{"formula": "indium gallium zinc oxide (InGaZnO₄)", "sg": "P2/m", "case": "fluorine dopant on an oxygen site complexed with a magnesium dopant on a zinc site (F_O–Mg_Zn), Ga and Zn ordered in rows, charge +1, on the O site with 1 Zn at 1.98 Å and 3 In at 2.15 to 2.17 Å", "xc": "r²SCAN", "Bader charge of O (mean over 2 atoms 3.7 Å from the defect's centre) [e]": -1.29, "Bader charge of Ga (mean over 2 atoms 3.9 Å from the defect's centre) [e]": 1.92, "Bader charge of Zn (one atom 3.9 Å from the defect's centre) [e]": 1.32}
{"formula": "α-cristobalite SiO2(101) with 4.9 single silanols per nm²", "case": "N atom (in C4H13MoN2; bonded to 2 C and Mo; N-C 1.45 to 1.46 Å, N-Mo 1.89 Å) of the adsorbed product of the step O-Mo(NMe2)3* → O-MoH(NMe2)2* + MeN=CH2 (earlier: Mo(NMe2)4 binds at O-H and loses NMe2 as HNMe2), coverage 0.61 per nm²", "xc": "HSE06 ΔSCF on r²SCAN+rVV10 geometries", "remark": "not checked against measurements; not fully relaxed in its magnetic state; the product may have lower forms", "core-level N 1s binding-energy shift (relative to N bonded to 2 C and Mo in gaseous Mo(NMe2)4) [eV]": 1.42}